Task: estimate the r²SCAN result for SrMg6Ni6 (space group Immm).
Answer: unscreened free-carrier plasma energy ħω_p 3.82 eV, lowest principal unscreened plasma frequency 3.28 eV, lowest volume plasmon energy E_p 11.20 eV, −ε′/ε″ (633 nm) 0.56, absorptance averaged over the solar spectrum in the opaque limit 36 % and visible light transmittance of a 10 nm film 34 %

Task: estimate the r²SCAN result for orthorhombic BaPdSn2 (space group Cmcm, no. 63).
Answer: occupation n_5p per Ba atom 6.0, occupied Ba 5p band centre relative to E_F -13.53 eV, occupation n_4d per Pd atom 9.4, occupied Pd 4d band centre relative to E_F -3.13 eV, occupation n_5s per Sn atom 1.5 and occupied Sn 5s band centre relative to E_F -7.21 eV